Interstitial Cl diffusion in tetragonal dititanium nitride (P4₂/mnm, #136) (resting configuration: Cl substituting for N, displaced N atom pushed off its site, minimum-diffusivity direction within the (001) plane) was studied in r2SCAN + harmonic transition-state theory (remark: not checked against measurements; the lowest interstitial has a host atom off its site, which may take a high barrier to reach; in the undisturbed crystal it would dissolve less, bind to vacancies more strongly and perhaps move faster; one saddle of the network is mostly a move of host atoms, with an assumed prefactor; reaching this path from the most stable site may cost more), where its log10 of the diffusivity in m²/s (100 °C) equals -44.2, its log10 of the diffusivity in m²/s (400 °C) equals -27.7, its log10 of the diffusivity in m²/s (800 °C) equals -20.0, its activation energy of diffusion (Arrhenius slope at 400 °C) equals 2.76 eV and its log10 of the diffusion prefactor D0 in m²/s (400 °C) equals -7.1.
one bromine atom introduced into the amorphous WSi₂ structure (averaged over structural models, excluding tunneling) was studied in PBEsol + harmonic transition-state theory on rescaled r2SCAN geometries and vibrations (remark: not checked against measurements; a site's energy may be too low, if the glass itself settled; a most stable site has a host atom moved to another place, and a lower one may have been missed; mostly host atoms move at a saddle, so the prefactor is poor; leaves out a cell with no converged saddle; for H in metallic glasses such barriers are mostly above the measured ones; a learned potential made the glass; may be off by several orders of magnitude), where its log10 of the diffusivity in m²/s (25 °C) equals -73.0, its log10 of the diffusivity in m²/s (100 °C) equals -59.7 and its log10 of the diffusivity in m²/s (400 °C) equals -36.2.
Within r2SCAN+rVV10 + harmonic transition-state theory on rescaled r2SCAN geometries and vibrations, interstitial B diffusion in hexagonal dipalladium silicide (P6̄2m, #189) (along the axis of easiest diffusion, little anisotropy) (remark: not checked against measurements) is found to have a log10 of the diffusivity in m²/s (100 °C) of -24.1, a log10 of the diffusivity in m²/s (400 °C) of -16.2, a log10 of the diffusivity in m²/s (800 °C) of -12.6, an activation energy of diffusion (Arrhenius slope at 400 °C) of 1.30 eV and a log10 of the diffusion prefactor D0 in m²/s (400 °C) of -6.4.
Within RPBE + harmonic transition-state theory on rescaled r2SCAN geometries and vibrations, interstitial Cl diffusion in orthorhombic dinickel silicide (Pnma, #62) (along the [010] axis of maximum diffusivity) (remark: not checked against measurements; the small cell strains the interstitial, raising its energy; the small cell strains the saddle, raising its energy; an unconverged hop may be higher; most of the impurity would be trapped at vacancies, so a measured diffusivity would be lower) is found to have a log10 of the diffusivity in m²/s (100 °C) of -13.1, a log10 of the diffusivity in m²/s (400 °C) of -10.2, a log10 of the diffusivity in m²/s (800 °C) of -8.7, an activation energy of diffusion (Arrhenius slope at 400 °C) of 0.50 eV and a log10 of the diffusion prefactor D0 in m²/s (400 °C) of -6.4.
Within RPBE + harmonic transition-state theory on rescaled r2SCAN geometries and vibrations, interstitial S diffusion in cubic trinickel silicide (Pm3̄m, #221) (remark: not checked against measurements; the small cell strains the interstitial, raising its energy; the small cell strains the saddle, raising its energy; one hop wasn't confirmed by a DFT saddle, so a barrier may be higher; most of the impurity would be trapped at vacancies, so a measured diffusivity would be lower) is found to have a log10 of the diffusivity in m²/s (100 °C) of -12.3, a log10 of the diffusivity in m²/s (400 °C) of -9.9, a log10 of the diffusivity in m²/s (800 °C) of -8.8, an activation energy of diffusion (Arrhenius slope at 400 °C) of 0.38 eV and a log10 of the diffusion prefactor D0 in m²/s (400 °C) of -7.0.
Within r2SCAN+rVV10 + harmonic transition-state theory on rescaled r2SCAN geometries and vibrations, interstitial Br diffusion in cubic platinum dialuminide (Fm3̄m, #225) (host Pt pushed off its site and replaced by Br in the relaxed initial state) (remark: not checked against measurements; the lowest interstitial has a host atom off its site, which may take a high barrier to reach; in the undisturbed crystal it would dissolve less, bind to vacancies much more strongly and perhaps move faster; one saddle of the network is mostly a move of host atoms, with an assumed prefactor; reaching this path from the most stable site may cost more) is found to have a log10 of the diffusivity in m²/s (100 °C) of -43.6, a log10 of the diffusivity in m²/s (400 °C) of -27.1, a log10 of the diffusivity in m²/s (800 °C) of -19.5, an activation energy of diffusion (Arrhenius slope at 400 °C) of 2.74 eV and a log10 of the diffusion prefactor D0 in m²/s (400 °C) of -6.6.
Within r2SCAN + harmonic transition-state theory, one nitrogen atom introduced into the amorphous Ru₇₀Ta₃₀ structure (averaged over structural models, excluding tunneling) (remark: not checked against measurements; the glass itself settled at a site, which makes this unsure; a most stable site has a host atom moved to another place, and a lower one may have been missed; for H in metallic glasses such barriers are mostly above the measured ones; a learned potential made the glass; may be off by several orders of magnitude) is found to have a log10 of the diffusivity in m²/s (25 °C) of -35.8, a log10 of the diffusivity in m²/s (100 °C) of -29.9 and a log10 of the diffusivity in m²/s (400 °C) of -19.5.
Within PBEsol + harmonic transition-state theory on rescaled r2SCAN geometries and vibrations, interstitial Br diffusion in orthorhombic nickel monosilicide (Pnma, #62) (Br replacing Si at rest, the Si atom expelled, D along [001] (slowest direction)) (remark: not checked against measurements; the small cell strains the interstitial, raising its energy; the small cell strains the saddle, raising its energy; one saddle of the network is mostly a move of host atoms, with an assumed prefactor; most of the impurity would be trapped at vacancies, so a measured diffusivity would be lower; reaching this path from the most stable site may cost more) is found to have a log10 of the diffusivity in m²/s (100 °C) of -36.9, a log10 of the diffusivity in m²/s (400 °C) of -23.5, a log10 of the diffusivity in m²/s (800 °C) of -17.3, an activation energy of diffusion (Arrhenius slope at 400 °C) of 2.23 eV and a log10 of the diffusion prefactor D0 in m²/s (400 °C) of -6.7.
one bromine atom introduced into the amorphous W₂N structure (averaged over structural models, excluding tunneling) was studied in RPBE + harmonic transition-state theory on rescaled r2SCAN geometries and vibrations (remark: not checked against measurements; a site's energy may be too low, if the glass itself settled; the glass itself settled at a saddle, which makes this unsure; a most stable site has a host atom moved to another place, and a lower one may have been missed; an unconverged hop may be higher; leaves out a cell with no converged saddle; for H in metallic glasses such barriers are mostly above the measured ones; a learned potential made the glass; may be off by several orders of magnitude), where its log10 of the diffusivity in m²/s (25 °C) equals -80.4, its log10 of the diffusivity in m²/s (100 °C) equals -65.8 and its log10 of the diffusivity in m²/s (400 °C) equals -39.9.
Within RPBE + harmonic transition-state theory on rescaled r2SCAN geometries and vibrations, He migration by the interstitial mechanism in Mo3Si (Pm-3n) (remark: not checked against measurements; most of the impurity would be trapped at vacancies, so a measured diffusivity would be lower) is found to have a log10 of the diffusivity in m²/s (100 °C) of -9.9, a log10 of the diffusivity in m²/s (400 °C) of -8.4, a log10 of the diffusivity in m²/s (800 °C) of -7.8, an activation energy of diffusion (Arrhenius slope at 400 °C) of 0.24 eV and a log10 of the diffusion prefactor D0 in m²/s (400 °C) of -6.6.
Within PBEsol + harmonic transition-state theory on rescaled r2SCAN geometries and vibrations, C migration by the interstitial mechanism in Ta5N6 (P63/mcm) (at rest C takes a site of N and pushes that atom out, in the slowest direction, along [001]) (remark: not checked against measurements; the real crystal is probably full of vacancies, unlike this ideal one; most of the impurity would be trapped at vacancies, so a measured diffusivity would be lower) is found to have a log10 of the diffusivity in m²/s (100 °C) of -56.0, a log10 of the diffusivity in m²/s (400 °C) of -33.7, a log10 of the diffusivity in m²/s (800 °C) of -23.4, an activation energy of diffusion (Arrhenius slope at 400 °C) of 3.69 eV and a log10 of the diffusion prefactor D0 in m²/s (400 °C) of -6.1.
Within RPBE + harmonic transition-state theory on rescaled r2SCAN geometries and vibrations, Ar migration by the interstitial mechanism in WN (Pm-3m) (at rest Ar takes a site of N and pushes that atom out) (remark: not checked against measurements; the lowest interstitial has a host atom off its site, which may take a high barrier to reach; in the undisturbed crystal it would dissolve less, bind to vacancies much more strongly and perhaps move faster; the small cell strains the interstitial, raising its energy; one saddle of the network is mostly a move of host atoms, with an assumed prefactor; a lower path may have been missed; most of the impurity would be trapped at vacancies, so a measured diffusivity would be lower; reaching this path from the most stable site may cost more) is found to have a log10 of the diffusivity in m²/s (100 °C) of -52.5, a log10 of the diffusivity in m²/s (400 °C) of -32.5, a log10 of the diffusivity in m²/s (800 °C) of -23.3, an activation energy of diffusion (Arrhenius slope at 400 °C) of 3.31 eV and a log10 of the diffusion prefactor D0 in m²/s (400 °C) of -7.7.
Within r2SCAN + harmonic transition-state theory, F migration by the interstitial mechanism in Ti2AlC (P63/mmc) (in the fastest direction, within the (001) plane) (remark: not checked against measurements; one saddle of the network is mostly a move of host atoms, with an assumed prefactor) is found to have a log10 of the diffusivity in m²/s (100 °C) of -19.1, a log10 of the diffusivity in m²/s (400 °C) of -13.4, a log10 of the diffusivity in m²/s (800 °C) of -10.7, an activation energy of diffusion (Arrhenius slope at 400 °C) of 0.95 eV and a log10 of the diffusion prefactor D0 in m²/s (400 °C) of -6.3.